Simulation summary

DFT (LDA) predicts that In2PSb (P3m1) (uniaxially strained by +1% along [0001]) (remark: without LO-TO splitting) has a maximum zone-center phonon frequency (no LO-TO splitting) of 298 cm-1. DFT-PBE gives Heusler Rh2CuSn (Fm-3m) (+2.4% isotropic strain within the (001) plane) (remark: without LO-TO splitting) a maximum zone-center phonon frequency (no LO-TO splitting) of 193 cm-1. MACE-MPA-0 (machine-learned potential) predicts that ScGe2TaO8 (I-4) (remark: without LO-TO splitting) has a maximum zone-center phonon frequency (no LO-TO splitting) of 761 cm-1. DFT-r2SCAN predicts that In2GaAlN4 (P-4m2) (remark: without LO-TO splitting) has a maximum zone-center phonon frequency (no LO-TO splitting) of 699 cm-1.